diamond cubic Si (space group Fd-3m), Zn on Si's site next to interstitial Co, charge -1, spin 1, about C3v symmetry, nucleus: Zn with 4 Si at 2.30 to 2.43 Å and 1 Co at 2.40 Å, part of the defect, 2.4 Å from the atom with the most spin; HSE06 (remark: the isotropic part lacks core polarization); ⁶⁷Zn principal hyperfine coupling constant (smallest in magnitude) -1.26 MHz; middle ⁶⁷Zn A-tensor principal value (ordered by magnitude) -1.26 MHz; ⁶⁷Zn principal hyperfine coupling constant (largest in magnitude) -4.15 MHz
alpha-Al₂O₃ (space group #167), substitutional zinc on the aluminum site adjacent to substitutional zinc on the aluminum site, charge +1, spin 3/2, about C1 symmetry, nucleus: Zn with 6 O at 1.92 to 2.14 Å, part of the defect, 2.05 Å from the atom with the most spin; HSE06 (remark: the ground state is unsure; the isotropic part lacks core polarization); ⁶⁷Zn principal hyperfine coupling constant (smallest in magnitude) -32.6 MHz; middle ⁶⁷Zn A-tensor principal value (ordered by magnitude) -38.8 MHz; ⁶⁷Zn principal hyperfine coupling constant (largest in magnitude) -40.5 MHz